DFT results

Q: What does rev-vdW-DF2 give for tetragonal SnZnHfSc (#99)?
A: The heat of formation is -0.31 eV per atom.

Task: estimate the HSE06 result for tetragonal Au2Ca3SrSb2 (#115).
Answer: heat of formation -0.95 eV per atom

Task: estimate the r2SCAN result for orthorhombic Zr3Mg (#63).
Answer: heat of formation 0.07 eV per atom

Q: What does LDA give for hexagonal NiIrV (#194) (remark: doubtful: it includes the strain energy of another functional's geometry)?
A: The heat of formation is -0.33 eV per atom.

Q: What does r2SCAN give for rhombohedral BaB2HfO6 (#167)?
A: The heat of formation is -3.21 eV per atom.

Task: estimate the MS0 result for tetragonal Cd3AuBa (#107).
Answer: heat of formation -0.43 eV per atom

Q: What does N12 give for tetragonal SnMnIn2S4 (#121)?
A: The heat of formation is -0.23 eV per atom.

Task: estimate the r2SCAN+SOC result for tetragonal Mo2W2Si7Ge (#107).
Answer: heat of formation -0.32 eV per atom

Q: What does vdW-DF3-opt2 give for rhombohedral Cd2Mg2S3Te (#160)?
A: The heat of formation is -0.93 eV per atom.

Q: What does TM give for hexagonal V3HfB8 (#191)?
A: The heat of formation is -0.87 eV per atom.

Task: estimate the HSE06 result for tetragonal Co2YMg2 (#139).
Answer: heat of formation -0.01 eV per atom

Task: estimate the PET-OMat-S (machine-learned potential) result for TaRu2 (I4/mmm).
Answer: heat of formation -0.06 eV per atom